Computed values

Within hybrid DFT (HSE06), Co3Ni2Si5(110) surface (space group P4/mmm, tetragonal) (7.9 Å film) is found to have a computed band gap of 0.0 eV.
CsAgZrF6 (space group P312, trigonal) was studied in r2SCANh, where its computed largest spacing between adjacent energy levels near the Fermi level equals 4.975 eV and its computed occupied-unoccupied gap equals 4.975 eV.
Within MACE-MPA-0 (machine-learned potential), a Cu-on-Fe substitution (CuFe) in WFePd6 (space group P4/mmm, tetragonal) (1 in 4) is found to have an energy of substitution of -0.5 eV.
Within r2SCAN+rVV10, PtCoO2 (space group R-3m, rhombohedral) is found to have a DOS near E_F (about ±0.4 eV) of 0.157 states/eV per atom.
Within DFT-PBEsol, CaPt3Al2 (space group P6/mmm, hexagonal) is found to have an average volume per atom of 17 A^3/atom.
A freestanding sheet of FeNiSe4 (space group C2/m, monoclinic) (1 layer) was studied in DFT (r2SCAN), where its computed band gap equals 0.0 eV.
Within mBEEF, Pd2Ge2S4TeSe (space group Cm, monoclinic) (remark: doubtful) is found to have a hole conductivity effective mass (directional harmonic mean) of 4.633 m_0.
Bi2S2Se(010) surface (space group Immm, orthorhombic) (11.1 Å film) was studied in TM, where its ionisation energy equals 5.2 eV.